Simulation summary

compound, symmetry, theory, remark, result
Ta3B2, P4/mbm, r²SCAN, not checked against measurements, electron-phonon interaction constant lambda 0.207; a-axis transport EPC constant 0.216; transport electron-phonon coupling constant λ_tr along c 0.208; logarithmic average phonon frequency ω_log 26.6 meV
LaCu2, P6/mmm, r²SCAN, not checked against measurements, electron-phonon interaction constant lambda 0.459; a-axis transport EPC constant 0.447; transport electron-phonon coupling constant λ_tr along c 0.462; logarithmic average phonon frequency ω_log 9.13 meV
Pt2CuIn, P4/mmm, RPBE, not checked against measurements, electron-phonon interaction constant lambda 0.168; a-axis transport EPC constant 0.178; transport electron-phonon coupling constant λ_tr along c 0.188; logarithmic average phonon frequency ω_log 10.1 meV
CsCl-type nickel monoaluminide, -, RPBE, not checked against measurements, electron-phonon interaction constant lambda 0.276; λ_tr 0.317; logarithmic average phonon frequency ω_log 18.6 meV